crystal	space group	case	theory	remark	result
PbAu2O5	P1	-	r2SCAN+rVV10	the magnetic order is undecided	magnetic moment per atom 0.0 μ_B/atom
La3Co4Ni11	Cmmm	u: 6.5, double counting: fixed, bands: pbesol, kelvin: 600	PBEsol+DMFT at 600 K with U = 6.5 eV and a fixed double counting, paramagnetic	-	energy gap from paramagnetic DMFT 0.0 eV; DMFT mass enhancement 1.97; DMFT Sommerfeld coefficient per mole of formula units 174.5 mJ/(mol K²); maximum single-axis long-lived local moment of the paramagnetic phase from DMFT 0.90 μ_B; maximum DMFT instantaneous local moment √⟨m_z²⟩ 1.63 μ_B
Co8Pd	I4/mmm	-	r2SCAN	-	largest atom-resolved magnetic moment 2.00 μ_B; magnetic polarization J 1.75 T; absolute DOS spin polarization at EF 58 %; min(E_non-FM) − EFM 250 meV per magnetic atom
Sr3NiZn2Sb4	R-3m	-	r2SCAN	-	E_f -0.6 eV atom⁻¹
MgTi2CN2	P-3m1	-	r2SCAN	-	E_f -1.4 eV atom⁻¹
CrSeI	P3m1	(11-20) surface	r2SCAN+rVV10	-	E_surf 0.7 J/m2
SrNb2O4	P21/c	-	r2SCAN	-	volume per atom 13 Å³/atom
Mn5Ge3	P63/mcm	(10-12) facet	r2SCAN	-	work function Φ 4.3 eV